Task: estimate the PBE result for GeSi3O8 (space group C2/m) (+0.75% biaxial strain in the (010) plane).
Answer: longest Ge–neighbour distance in the first coordination sphere 1.945 Å

Q: What does GW (G0W0 from PBE) give for sinoite (disilicon dinitride oxide)?
A: The computed band gap is 7.09 eV.

Task: estimate the r2SCAN result for tetragonal LiBGeO4 (space group I-4).
Answer: ΔE_f -2.26 eV per atom

Task: estimate the PBE result for cubic NiPd2In (space group F-43m) (at a pressure of 4 GPa).
Answer: cell volume per atom 15.2 Å³ per atom

Q: What does r2SCAN give for a free-standing 2D crystal of ordered TiS0.5Se1.5?
A: The EA is 5.68 eV.

Q: What does PBE+D3(BJ) give for hexagonal WMoS2Te2 (space group P-6m2) (remark: doubtful)?
A: The elastic tensor component C44 is 25.76 GPa and the Hill-averaged Poisson ratio is 0.188.

Task: estimate the LDA result for trigonal mercury sulfide (HgS) (space group P3_221) (remark: doubtful: it relaxed to a cell whose proportions differ from the given one's by over 8%).
Answer: wavenumber of the lowest-lying optical phonon at the Brillouin zone centre (negative if imaginary) 44.05 1/cm

Task: estimate the GLLB-SC result for monoclinic Zr3Si3N8 (space group C2).
Answer: CBM effective mass 0.77 mₑ

Task: estimate the HSE06@PBE result for trigonal WMoSe2Te2 (space group P3m1) (+1% equibiaxial strain in (0001)).
Answer: computed band gap 0.95 eV

Task: estimate the MACE-MPA-0 (machine-learned potential) result for cubic Zn4ReGa (space group F-43m) (remark: without LO-TO splitting).
Answer: ω_max(Γ) 325 1/cm

Task: estimate the PW91 result for a free-standing 2D crystal of platinum ditelluride (PtTe2).
Answer: computed band gap 0.72 eV

Q: What does PBE+U give for orthorhombic MgCdCrO4 (space group Imma)?
A: The ΔE_f is -2.03 eV per atom.

Task: estimate the PBE result for 4H-germanium (space group P6_3/mmc) (+2% equibiaxial strain in (0001)) (remark: doubtful).
Answer: E_strain 7.664 meV per atom

Q: What does HSE06@PBE give for orthorhombic tin monoxide (SnO) (space group Pmn2_1) ([001]–[100] shear strain: +0.75%)?
A: The computed E_g^dir is 2.555 eV.
When unstrained SnO (P4/nmm) is measured, the smallest direct gap is 2.5 eV.

Q: What does PBEsol give for MoCrC2 (space group P63/mmc) (-0.5% biaxial strain in the (0001) plane)?
A: The E_strain is 1.068 meV per atom and the average in-plane stress (tensile positive) is -3.543 GPa.

Task: estimate the TASK result for AlGa2N3 (space group Cc) (-1.5% uniaxial strain along [100]).
Answer: CBM effective mass 0.25 mₑ